Task: estimate the PBEsol on HSE06 geometries result for a substitutional Se impurity at the C site in 4H-carborundum (4H polytype, charge +1, spin 1/2, on the hexagonal site of C, about Cs symmetry, nucleus: C with 4 Si at 1.85 to 1.89 Å, 4.4 Å from the atom with the most spin, mean of 3 alike).
Answer: isotropic ¹³C hyperfine coupling a 20.6 MHz, axial ¹³C hyperfine coupling b (A∥ = a + 2b) 0.82 MHz and net spin on the atom (in its Voronoi cell) 0.010 electrons

Task: estimate the DD-PBE0 on HSE06 geometries result for the complex formed by a substitutional Mg dopant and a substitutional Sn dopant in cubic C (carbon) in Fd-3m (charge +1, spin 1/2, about Cs symmetry, nucleus: C with 4 C at 1.52 to 1.55 Å, 4.76 Å from the atom with the most spin, mean of 2 alike).
Answer: isotropic ¹³C hyperfine coupling a 5.96 MHz, axial ¹³C hyperfine coupling b (A∥ = a + 2b) 1.82 MHz and net spin on the atom (in its Voronoi cell) 0.012 electrons